Simulation summary

1. InGaZnO4 with an amorphous structure, O atom (bonded to 2 Ga and 1 Zn; 2.77 Å from the defect) at an O vacancy (charge 0; the missing O was bonded to 3 In and 1 Ga; nearest metals In at 1.7 Å, In at 2.2 Å, Ga at 2.2 Å, In at 2.3 Å and Ga at 3.5 Å): r2SCAN (remark: not checked against measurements; a learned potential made the glass; it may ionize in a larger cell; with the core hole its sign may differ) O 1s BE shift (initial state only) vs. mean O BE of the defect-free film 0.12 eV, O 1s BE shift (initial state only, same atom, defective minus pristine) 0.44 eV